{"formula": "C4H7BrINSe2", "sg": "Cc", "case": "on the lattice of C4H7BrINS2", "xc": "HSE", "average nearest-neighbor distance [angstrom]": 1.419, "mean distance between the Se site and its first-shell neighbors [angstrom]": 1.895}
{"formula": "CaPtSb2", "sg": "P4/nmm", "case": "on the lattice of CaNiSb2", "xc": "GGA-PBEsol", "average nearest-neighbor distance [angstrom]": 2.890, "mean bond length between the Pt site and its 4 nearest neighbours [angstrom]": 2.678}
{"formula": "ZrV2Te4", "sg": "C2/m", "case": "on the lattice of TiV2Te4", "xc": "GGA-PBEsol", "average nearest-neighbor distance [angstrom]": 2.706, "mean bond length between the Zr site and its 8 nearest neighbours [angstrom]": 2.865}
{"formula": "Sn₄SeS₃Te₄", "sg": "Cm", "case": "shear strain of +2.4% between the [010] and [100] directions", "xc": "r²SCAN+D3(BJ)", "average nearest-neighbor distance [angstrom]": 2.720, "shortest S–X distance (X in the first shell) [angstrom]": 2.613, "d_max from S to its first coordination shell [angstrom]": 2.664}